Simulation summary

Crystal & Space group & System & Method & Remark & Result \\
\hline
Cu5AuGa2Al4O12 & P2/m & N on O's site & r²SCAN, against HSE06's band edges & - & ionization energy of the deepest defect level, measured from the nearer band edge 0.17 eV; dopant acceptor level above the VBM 0.17 eV \\
monoclinic ZnBe$_{4}$Se$_{5}$ & P2$_{1}$ & Li$_{Be}$ & r²SCAN+rVV10, against HSE06's band edges & - & ionization energy of the deepest defect level, measured from the nearer band edge 0.37 eV; dopant acceptor level above the VBM 0.37 eV \\
BiW2Se3SBr2Cl & P-1 & As on Se's site & r²SCAN+rVV10, against HSE06's band edges & - & ionization energy of the deepest defect level, measured from the nearer band edge 0.14 eV; acceptor charge transition level referenced to the VBM 0.14 eV \\
monoclinic AcNbO$_{4}$ & Cc & v$_{O}$ & r²SCAN, against HSE06's band edges & - & ionization energy of the deepest defect level, measured from the nearer band edge 0.55 eV \\
monoclinic Zn$_{2}$Be$_{8}$PoTe$_{9}$ & Cm & H$_{i}$ & r²SCAN+rVV10, against HSE06's band edges & - & ionization energy of the deepest defect level, measured from the nearer band edge 0.45 eV; donor ionization energy 1.81 eV; acceptor charge transition level referenced to the VBM 0.45 eV; E$_{f}$(H_i⁺, E$_{F}$ = E$_{VBM}$) 1.57 eV \\
AgCu9Be5Si5Te20 & I-4 & interstitial H & r²SCAN+rVV10, against HSE06's band edges & - & ionization energy of the deepest defect level, measured from the nearer band edge 0.35 eV; donor ionization energy 0.99 eV; acceptor charge transition level referenced to the VBM 0.35 eV \\
hexagonal Pb$_{3}$CdBr$_{8}$ & P6$_{3}$mc & Tl$_{Pb}$ & r²SCAN, against HSE06's band edges & - & ionization energy of the deepest defect level, measured from the nearer band edge 1.37 eV; acceptor charge transition level referenced to the VBM 1.37 eV; classical barrier for nonradiative carrier capture 0.55 eV; acceptor-related emission peak energy 1.44 eV \\
As4S4 & C2/c & Ge on As's site & r²SCAN+rVV10, against HSE06's band edges & - & ionization energy of the deepest defect level, measured from the nearer band edge 0.93 eV; donor ionization energy 2.05 eV; dopant acceptor level above the VBM 0.93 eV \\
hexagonal Bi$_{2}$Ge$_{2}$Te$_{5}$ & - & Cu$_{Ge}$ & a hydrogen-like model (on r²SCAN+rVV10's band mass) & a hydrogen-like estimate & ionization energy of the deepest defect level, measured from the nearer band edge 0.00 eV; copper acceptor ionization energy 0.00 eV \\
tetragonal Cu$_{15}$TaNb$_{4}$S$_{20}$ & P-42m & Zr$_{Nb}$ & r²SCAN, against HSE06's band edges & - & ionization energy of the deepest defect level, measured from the nearer band edge 0.18 eV; acceptor charge transition level referenced to the VBM 0.18 eV; classical barrier for nonradiative carrier capture 106.21 eV; acceptor-related emission peak energy 2.45 eV \\
tetragonal GeSi$_{3}$C$_{4}$ & I-42m & B$_{C}$ & r²SCAN+rVV10, against HSE06's band edges & - & ionization energy of the deepest defect level, measured from the nearer band edge 0.71 eV; dopant acceptor level above the VBM 0.71 eV \\
monoclinic Ag$_{2}$HgGeSe$_{2}$S$_{2}$ & C2 & H$_{i}$ & a hydrogen-like model (on r²SCAN+rVV10's band mass) & a hydrogen-like estimate & ionization energy of the deepest defect level, measured from the nearer band edge 0.01 eV; donor ionization energy 0.01 eV \\
monoclinic TlYTeSe & P2$_{1}$/m & H$_{i}$ & r²SCAN+rVV10, against HSE06's band edges & - & ionization energy of the deepest defect level, measured from the nearer band edge 0.40 eV; donor ionization energy 1.33 eV; acceptor charge transition level referenced to the VBM 0.40 eV; E$_{f}$(H_i⁺, E$_{F}$ = E$_{VBM}$) 1.47 eV \\
rhombohedral HgCd$_{4}$Te$_{5}$ & R3m & H$_{i}$ & a hydrogen-like model (on r²SCAN+rVV10's band mass) & a hydrogen-like estimate & ionization energy of the deepest defect level, measured from the nearer band edge 0.01 eV; donor ionization energy 0.01 eV \\
monoclinic Zr$_{2}$O$_{2}$SeS & P2$_{1}$ & H$_{i}$ & r²SCAN+rVV10, against HSE06's band edges & - & ionization energy of the deepest defect level, measured from the nearer band edge 0.79 eV; donor ionization energy 0.79 eV; acceptor charge transition level referenced to the VBM 2.37 eV; E$_{f}$(H_i⁺, E$_{F}$ = E$_{VBM}$) -0.14 eV \\
monoclinic PbMg$_{4}$Zn$_{14}$Sn$_{3}$Te$_{2}$O$_{32}$ & C2 & Li$_{Zn}$ & r²SCAN, against HSE06's band edges & - & ionization energy of the deepest defect level, measured from the nearer band edge 1.12 eV; acceptor charge transition level referenced to the VBM 1.12 eV \\
Ca4SnSe2S3 & P4/nmm & interstitial H & a hydrogen-like model (on r²SCAN's band mass) & a hydrogen-like estimate & ionization energy of the deepest defect level, measured from the nearer band edge 0.00 eV; acceptor charge transition level referenced to the VBM 0.00 eV \\
SnGe7 & P-43m & In on Ge's site & a hydrogen-like model (on r²SCAN's band mass) & a hydrogen-like estimate & ionization energy of the deepest defect level, measured from the nearer band edge 0.03 eV; indium acceptor ionization energy 0.03 eV \\
rhombohedral KSc(CO$_{3}$)$_{2}$ & R-3c & B$_{C}$ & r²SCAN, against HSE06's band edges & - & ionization energy of the deepest defect level, measured from the nearer band edge 2.09 eV; acceptor charge transition level referenced to the VBM 2.09 eV \\
Ga4Sb3As & I-42m & Mg on Ga's site & a hydrogen-like model (on r²SCAN+rVV10's band mass) & a hydrogen-like estimate & ionization energy of the deepest defect level, measured from the nearer band edge 0.02 eV; magnesium acceptor ionization energy 0.02 eV \\
Ca5Ge3O11 & C2/m & Na on Ca's site & r²SCAN, against HSE06's band edges & - & ionization energy of the deepest defect level, measured from the nearer band edge 1.49 eV; acceptor charge transition level referenced to the VBM 1.49 eV \\
tetragonal Cu$_{4}$TiS$_{4}$ & I-42m & P$_{S}$ & r²SCAN, against HSE06's band edges & - & ionization energy of the deepest defect level, measured from the nearer band edge 0.96 eV; acceptor charge transition level referenced to the VBM 0.96 eV; classical barrier for nonradiative carrier capture 0.95 eV; acceptor-related emission peak energy 1.16 eV \\
tetragonal In$_{2}$TeS$_{4}$ & I4/m & H$_{i}$ & r²SCAN+rVV10, against HSE06's band edges & - & ionization energy of the deepest defect level, measured from the nearer band edge 0.90 eV; donor ionization energy 0.90 eV; acceptor charge transition level referenced to the VBM 1.49 eV; E$_{f}$(H_i⁺, E$_{F}$ = E$_{VBM}$) -0.05 eV \\
wurtzite cadmium sulfide & P6$_{3}$mc & P$_{S}$ & r²SCAN+rVV10, against HSE06's band edges & - & ionization energy of the deepest defect level, measured from the nearer band edge 0.86 eV; donor ionization energy 1.88 eV; acceptor charge transition level referenced to the VBM 0.86 eV; classical barrier for nonradiative carrier capture 1.40 eV; acceptor-related emission peak energy 1.14 eV \\